{"formula": "Y5Ru4Ga", "sg": "P4/mmm", "case": "(110) surface, 9.6 Å film", "xc": "WC", "remark": "doubtful", "DOS near EF (about ±0.2 eV) [states/eV per atom]": 0.885}
{"formula": "hexagonal CoRu2", "sg": "P-6m2, #187", "case": "(11-20) face, slab thickness = 4.0 Å", "xc": "BLYP", "DOS near EF (about ±0.2 eV) [states/eV per atom]": 1.567, "degree of spin polarisation around EF [%]": -6.31, "maximum local spin moment [Bohr magnetons]": 1.718}
{"formula": "monoclinic Ta3Hf2", "sg": "C2/m, #12", "xc": "OFR2", "DOS near EF (about ±0.2 eV) [states/eV per atom]": 1.199}
{"formula": "orthorhombic NiNaO2", "sg": "Pmmn, #59", "xc": "optB88-vdW", "DOS near EF (about ±0.2 eV) [states/eV per atom]": 0.265}
{"formula": "SrAg4", "sg": "I4/mmm", "xc": "r2SCAN+SOC", "DOS near EF (about ±0.2 eV) [states/eV per atom]": 0.346}
{"formula": "monoclinic SnHfSe2Te2", "sg": "C2/m, #12", "case": "(100) face, slab thickness = 12.4 Å", "xc": "PBEsol", "DOS near EF (about ±0.2 eV) [states/eV per atom]": 0.392}
{"formula": "ScSi", "sg": "Pnma", "case": "(001) surface, 7.9 Å film", "xc": "TASK", "DOS near EF (about ±0.2 eV) [states/eV per atom]": 0.627}
{"formula": "monoclinic BiY6Se5", "sg": "C2/m, #12", "case": "(010) face, slab thickness = 6.1 Å", "xc": "PBEsol", "DOS near EF (about ±0.2 eV) [states/eV per atom]": 0.615}
{"formula": "tetragonal Ni4La2P3", "sg": "I-4m2, #119", "case": "(100) face, slab thickness = 3.9 Å", "xc": "r2SCAN+rVV10", "DOS near EF (about ±0.2 eV) [states/eV per atom]": 0.955}
{"formula": "cubic Ni2ZrSc", "sg": "Fm-3m, #225", "case": "(110) face, slab thickness = 11.1 Å", "xc": "r2SCAN+rVV10", "DOS near EF (about ±0.2 eV) [states/eV per atom]": 0.799}
{"formula": "orthorhombic Pt2YSi", "sg": "Pnma, #62", "case": "(100) face, slab thickness = 3.6 Å", "xc": "HSE06", "remark": "doubtful", "DOS near EF (about ±0.2 eV) [states/eV per atom]": 0.509}
{"formula": "hexagonal Cu2Ni7", "sg": "P-62m, #189", "case": "(10-10) face, slab thickness = 5.9 Å", "xc": "r2SCAN", "DOS near EF (about ±0.2 eV) [states/eV per atom]": 0.836, "degree of spin polarisation around EF [%]": -64.59, "maximum local spin moment [Bohr magnetons]": 0.886}